DFT-PBEsol predicts that Li$_{2}$TaNbO$_{6}$ (I4mm) (remark: doubtful: the cell and its end members may not have kept one structure) has an enthalpy of mixing ΔH$_{mix}$ from the P4mm end members LiNbO$_{3}$ and LiTaO$_{3}$ of 1.958 meV per atom.